First-principles data

Formula & Theory & Shortest bond from adsorbate Al to surface Co [Å] & Shortest bond from adsorbate Al to surface Al [Å] & Shortest bond from adsorbate H to surface Co [Å] & Al-N bond length within the adsorbate [Å] & C-N bond length within the adsorbate [Å] & Al-H bond length within the adsorbate [Å] \\
\hline
AlH2(N(CH3)2) adsorbed on Al/Co-terminated CoAl(110) & rev-vdW-DF2 & 2.33 & 2.80 & 1.53 & 1.78 & 1.45 & 1.97 \\